Simulation summary

HSE predicts that La3Cu (Imm2) has a density of electronic states g(E) within roughly 0.2 eV on either side of the Fermi level of 0.866 states/eV per atom and a mean magnitude of the group velocity on the Fermi surface of 3.134 10⁵ m/s.
HSE gives a (10-10)-oriented Co2Ga2Ge surface (P-3m1) (6.8-Å-thick slab) (remark: doubtful: it includes the strain energy of another functional's geometry) a γ_surf of 1.84 J/m2.
SevenNet-l3i5 (machine-learned potential) gives ZrAu2Al (Fm-3m) a cell volume per atom of 18.5 Å3/atom.
DFT-LDA gives AgZnIn (P3m1) a cell volume per atom of 17.7 Å3/atom.
GGA-PBEsol gives Nb6CN2 (P-31m) a lowest ω_opt(Γ) (< 0 if imaginary) of 158.0 cm-1.
r²SCAN predicts that a (110)-oriented ScPtNiSn surface (F-43m) (9.0-Å-thick slab) has a workfunction of 3.84 eV.
r2SCAN+SOC gives a neutral Pt antisite on the Zn site (5-fold site) in Y3Pt2Zn9 (C2/m) (periodic cell with 28 atoms) a density of electronic states g(E) within roughly 0.4 eV on either side of the Fermi level of 0.443 states/eV per atom.
r2SCAN+D3(BJ) predicts that a (010)-oriented Ti2Se3 surface (P21/m) (8.8-Å-thick slab) has a theoretical E_g of 0.00 eV.
r²SCAN gives S on the P site in Ni8In2P (P4/mmm) (1 out of 4) a density of electronic states g(E) within roughly 0.4 eV on either side of the Fermi level of 0.753 states/eV per atom.
PET-MAD-S 1.6 (machine-learned potential) gives Rh6TiAl (Pmm2) a formation energy referenced to the Pmmn phases of Rh3Al and Rh3Ti of -5.696 meV/atom.
HSE predicts that a (001)-oriented V4AgTe8 surface (F-43m) (16.3-Å-thick slab) has a workfunction of 5.28 eV.
GGA-PBEsol predicts that a neutral Al antisite on the Ga site in GaAl7P8 (P3m1) (64-atom supercell, referenced to the pure elements) has an E_form of -0.36 eV.